First-principles data

## F on O's site in amorphous In-Ga-Zn oxide (In:Ga:Zn = 5:1:3)
HSE06 (relaxed in HSE06) results
remark: a learned potential made the glass; not checked against measurements; the sites that gave a value needn't be typical; some of the neutral vacancies are shallow in r2SCAN, and may ionise in a larger cell
standard deviation over sites of the Fermi level, counted upwards from the conduction band minimum, at which the ion takes two electrons and parts into a neutral O vacancy and a distant ion (charge +1): 0.27 eV

## Cl dopant at the O site of amorphous In-Zn-O with cation ratio In:Zn = 2:1
HSE06 results
remark: a learned potential made the glass; not checked against measurements; the sites that gave a value needn't be typical; some of the neutral vacancies are shallow in r2SCAN, and may ionise in a larger cell
standard deviation over sites of the Fermi level, counted upwards from the conduction band minimum, at which the ion takes two electrons and parts into a neutral O vacancy and a distant ion (charge +1): 0.16 eV